First-principles data

| Compound | Space group | System | Method | Remark | Result |
|---|---|---|---|---|---|
| CaMnSn | P4/nmm | (100) surface, ending in CaMnSn over CaMnSn, from the bulk band edges | hybrid DFT (HSE06) | - | ionization potential 3.76 eV |
| beta-Si3N4 | #176 | Mg_Si-Ti_Si pair | PBE0 | some electrons of Mg_Si–Ti_Si(-3) may be the host's own | transition level above valence band (-2/-3) 5.36 eV |